Computed values

β-Si3N4(0001) functionalized with NH2 at 6.0/nm² and NH at 6.0/nm², band of the Si-N stretch of NH bonded to Hf and Si (2 modes per cell) at the reacting site after the step N-H* + Hf(NEtMe)4 → N-Hf(NEtMe)3* + HNEtMe, 1.5 nm² cell; r2SCAN+rVV10 (remark: the product may have lower forms); average bond length for the stretching mode 1.704 angstrom; Cartesian interatomic force constant along the bond 20.8 eV/Å²; participation of the named motion in the band 17 %
bare Cu(111), surface Cu atom (bonded to 9 Cu, and to F of the adsorbate; 0.1 Å above the adsorbate-free surface's top heavy atom) beside intact adsorbed AlMe2F, coverage 1.14 per nm²; r2SCAN ΔSCF on r2SCAN+rVV10 geometries (remark: its lab check passed, but had no case like this); Cu 2p3/2 binding energy (referenced to the Fermi level, calibrated to one measured line) 932.47 eV; Cu 2p3/2 relative binding energy (substrate line set to zero) -0.34 eV; Cu 2p3/2 BE shift from the substrate line (initial-state part only) -0.34 eV; Cu 2p3/2 core-level shift from the substrate line (final-state part only) 0.00 eV
a-InGaZnO (In:Ga:Zn = 2:1:2), Zn atom (bonded to 4 O; 3.10 Å from the defect) at an O vacancy holding one H (charge +1; as H on metal; the missing O was bonded to 2 In and 2 Zn; nearest metals In at 2.1 Å, In at 2.3 Å, Zn at 2.5 Å, Zn at 3.1 Å and In at 3.7 Å); HSE06 on r2SCAN geometries (remark: such values missed their lab check; a learned potential made the glass); ⁶⁷Zn C_Q 26.6 MHz
Al3Ta in I4/mmm, randomly placed Ta vacancies, D022 structure, 6.2 per 100 lattice sites, or 25% of the Ta sites; PBEsol; mass density 5.82 g/cc; volume dilatation referred to a perfect lattice of as many sites (uncertain by no less than 0.5 percentage points) -0.9 %
amorphous InGaZnO4 of low density (5.24 g/cm³), In atom (bonded to 5 O and 1 H; to 6 O without the defect; 2.19 Å from the defect) at an O vacancy holding one H (charge -1; as H on metal; the missing O was bonded to 2 In and 1 Ga; nearest metals Ga at 1.8 Å, In at 2.2 Å, In at 2.5 Å, Ga at 3.2 Å and In at 3.5 Å); r2SCAN (remark: not checked against measurements; a learned potential made the glass; metals trap two of the electrons, and in HSE06 such forms are almost never as stable as charge +1; includes a lasting rearrangement of the glass; without the cell's charged background, about 0.2 eV higher per unit of positive charge; with the core hole its sign may differ); initial-state In 1s core-level shift (CLS) from the mean In binding energy in the defect-free film 0.12 eV; In 1s binding energy shift in the initial-state approximation, relative to the same atom without the defect 0.34 eV
amorphous H12Si108 (a-Si:H, 10 at.% H), one Ne atom, at one cell's lowest site, centred 2.27 Å from the nearest atom of the undisturbed glass, closest contact Ne to H 2.35 Å; PBE0-D3(BJ) on r2SCAN+rVV10 geometries (remark: not checked against measurements; a learned potential made the glass); dissolution energy (referenced to the free gas, negative if favorable) 0.01 eV
reaction Ru(chd)(CO)3* + O* → Ru(CO)3* + cyclo[CH(O)CH2CH2CHCHCH]* on Ru(0001), chd: 1,3-cyclohexadiene; r2SCAN+rVV10//rev-vdW-DF2 (remark: the same calculation in rev-vdW-DF2 missed its lab check; only an estimate, as no saddle converged); reaction barrier referenced to the separately adsorbed reactants 2.90 eV
F-covered Mo(100) at a coverage of 15.2 F atoms/nm², starting from the clean surface, reaction F(g) → F(surface), 0.79 nm² cell; r2SCAN+rVV10 (remark: this method missed its lab check; r2SCAN+rVV10's magnetism here may be an artefact); integral reaction energy at this coverage, averaged from zero coverage -5.11 eV
reaction HMe-amd* → Me-amd* + H* on Al-terminated RuAl(100), HMe-amd: N,N'-dimethylacetamidine, Me-amd: N,N'-dimethylacetamidinate; harmonic transition-state theory on RPBE//rev-vdW-DF2; log10 of the forward rate coefficient in s⁻¹ at 200 °C 8.0; log10 of the forward rate coefficient in s⁻¹ at 300 °C 9.1; log10 of the forward rate coefficient in s⁻¹ at 400 °C 9.9; log10 of the reverse rate coefficient in s⁻¹ per surface site at 300 °C, for unit coverages of the reacting species -2.0; log10 of the reactive sticking coefficient at 300 °C -5.2
a-InGaZnO (In:Ga:Zn = 3:1:1), O atom (bonded to 3 In and 1 Zn; 2.82 Å from the defect) at an O vacancy holding two H (charge +2; as one H on metal and a hydroxyl; the missing O was bonded to 2 In and 2 Zn; nearest metals In at 2.0 Å, Zn at 2.2 Å, In at 2.4 Å, Zn at 2.7 Å and Zn at 3.1 Å); r2SCAN (remark: not checked against measurements; a learned potential made the glass; without the cell's charged background, about 0.2 eV higher per unit of positive charge; with the core hole its sign may differ); initial-state O 1s core-level shift (CLS) from the mean O binding energy in the defect-free film 0.48 eV; O 1s binding energy shift in the initial-state approximation, relative to the same atom without the defect 0.36 eV
α-Al2O3 in R-3c, C on Al's site next to interstitial O, charge +2, spin 1/2, about C1 symmetry, nucleus: O with 1 O at 1.40 Å and 1 C at 1.41 Å, part of the defect, 2.08 Å from the atom with the most spin; PBEsol on HSE06 geometries; isotropic ¹⁷O hyperfine constant A_iso -143 MHz; anisotropic part b of the ¹⁷O hyperfine interaction (A∥ = a_iso + 2b) -22.2 MHz; net unpaired spin inside the atomic Voronoi polyhedron 0.135 electrons
gaseous Hf(OMe)4(thf), thf: tetrahydrofuran; PBE0-D3(BJ); dipole moment 2.44 D; HOMO energy, E_HOMO -7.14 eV; calculated E_gap (HOMO-LUMO) 6.86 eV; E_ZPVE 746.5 kJ/mol; standard entropy S° at 298 K 661 J/(mol K); calculated harmonic wavenumber of the strongest IR absorption band 1217 cm⁻¹